First-principles data

HfZrGe2O8 (space group I-4) by DFT-LDA → mean electron effective mass 0.78 m_e
NaVO2 (space group C2/m), neutral missing oxygen atom, under +1.5% of biaxial strain in the (001) plane ({0001} on the underlying hexagonal axes), 36-atom cell, from the pure elements by WC (remark: not the ground state; doubtful: it includes the strain energy of another functional's geometry) → formation energy 5.59 eV
Sn2S3Te (space group P3m1), bismuth on the tellurium site, 1 in 4 by PBE+D3(BJ) → lattice constant a 3.709 Å, lattice constant c 12.50 Å, mean distance from the doped site to its 3 nearest neighbours 2.968 Å, change in volume per atom 1.965 %
WGeSi (space group I4mm), (110) face, 6.9 Å film by DFT (PBEsol) → surface energy 2.21 J/m2
Na3Ta2SbO9 (space group P-3m1) by SevenNet-l3i5 (machine-learned potential) (remark: doubtful: the cell and its end members may not have kept one structure) → energy of mixing from NaTaO3 and NaSbO3 in the Pm-3m structure -25.93 meV/atom
SnPt2S2Te2Se2, nanosheet by r2SCAN meta-GGA → energy of mixing from SnPt2S2Se4 and SnPt2S2Te4 as such sheets 2.954 meV/atom
ZnTe (space group F-43m), (110) surface, 8.7 Å film by HSEsol → electron affinity 3.30 eV; vs measured: ZnTe (F-43m): electron affinity = 3.5 eV (approximate value)
TiGeSi (space group Fdd2), (010) face, 4.3 Å film by WC → work function 4.15 eV